[r²SCAN] SnHf₃₀AuC₁₅TeBr₂₈ (Cm): magnetic moment per atom = 0.01 μ_B/atom
[HSE06] La2CeYTi2O10 (Pm): computed smallest direct band-gap energy E_g,dir = 2.88 eV
[r²SCAN] SnZn₁₀Mg₉Te₂₀ (I-4), (100) facet: E_surf = 0.53 J/m²
[PBEsol] Ti4W8Au3 (I4/mmm): magnetic moment per atom = 0.00 μ_B/atom
[r²SCAN] Ir₂Sc₃Si₃ (Cmcm): mass density = 7.51 g/cm³, energy above the convex hull of competing phases = 40 meV atom⁻¹, cohesive energy = 6.15 eV per atom, DOS(E_F) = 0.41 per eV per atom
[r²SCAN] NiMn (I4₁/amd): v_F (rms) = 3.44 10⁵ m/s, ω_p (E ∥ a) = 2.85 eV, plasma frequency along the b axis = 2.85 eV, plasma frequency along the c axis = 4.36 eV
[r2SCAN, against HSE06's band edges] ZrCa₂O₄ (Pbam), V_O: ionisation energy of the defect's deepest level with respect to the closer band edge = 2.23 eV
[r²SCAN] Ta₃TiLiN₅ (Pmm2), (111) facet: E_surf = 2.32 J/m²
[r²SCAN] Ta₃Sc₅N₁₀ (C2/m): E_f = -1.68 eV per atom
[RPA, on RPBE's structures] B33 NiTi, (010) facet: ΔE_ads of CO at the RPA level = -1.41 eV
[r²SCAN] V₂ScSr₂TlO₁₀ (P-1): atomic volume = 14.5 Å³/atom
[HSE06] HfULu₂O₈ (I-4): computed smallest direct band-gap energy E_g,dir = 3.85 eV, mass density = 10.45 g/cm³, energy above the convex hull of competing phases = 29 meV atom⁻¹
[r²SCAN] NbAlO₃ (P-6m2), (0001) facet (remark: may be polar): E_surf = 1.72 J/m²
[r²SCAN] K₂Si₄O₉ wadeite: K_0 = 101 GPa
[r²SCAN] RuReB₃ (P6₃mc): rigidity modulus = 236 GPa, modulus of elasticity = 573 GPa
[r2SCAN+rVV10] ZrNF (R-3m): computed band gap E_g = 2.43 eV